Computed values

1. NiAl(110) (clean surface), surface Al atom (bonded to 6 Ni and 4 Al, and to Cl of the adsorbate; 0.1 Å above the adsorbate-free surface's top heavy atom; one of 3 alike) beside reacted GeCl4 (split into Cl3Ge (on Al and Ni) and Cl (on Al and Ni)), surface coverage 1.08 nm⁻²: PBEsol ΔSCF on r2SCAN+rVV10 geometries (remark: its lab check passed, but had no case like this; its calibration, in a metal, may not carry over; other products may be lower) core-level Al 2p3/2 binding energy (from the Fermi level, calibrated to one measured line) 72.86 eV
2. hydroxylated α-Al<sub>2</sub>O<sub>3</sub>(0001) (15.3 bridging OH/nm²), surface Al atom (bonded to 5 O; 1.4 Å below the adsorbate-free surface's top heavy atom) beside intact adsorbed SnF4, surface coverage 0.73 nm⁻²: r2SCAN ΔSCF on r2SCAN+rVV10 geometries (remark: its lab check passed, but had no case like this; its calibration, in a metal, may not carry over; at best metastable, as a reacted form is lower; a bond of the surface opens) core-level Al 2p3/2 binding energy (from the vacuum level of the adsorbate-free surface, calibrated to one measured line) 77.97 eV
3. AlN(10-10) (clean surface), surface Al atom (bonded to 4 N; 0.8 Å below the surface's top heavy atom; one of 6 alike): PBEsol ΔSCF on r2SCAN+rVV10 geometries (remark: its lab check passed, but had no case like this; its calibration, in a metal, may not carry over) core-level Al 2p3/2 binding energy (from the vacuum level, calibrated to one measured line) 77.12 eV
4. RuAl(110) (clean surface), surface Al atom (bonded to 6 Ru and 3 Al, and to Mo of the adsorbate; 0.2 Å below the adsorbate-free surface's top heavy atom) beside intact adsorbed MoOCl4, surface coverage 1.00 nm⁻²: PBEsol ΔSCF on r2SCAN+rVV10 geometries (remark: its lab check passed, but had no case like this; its calibration, in a metal, may not carry over; at best metastable, as a reacted form is lower) core-level Al 2p3/2 binding energy (from the Fermi level, calibrated to one measured line) 71.77 eV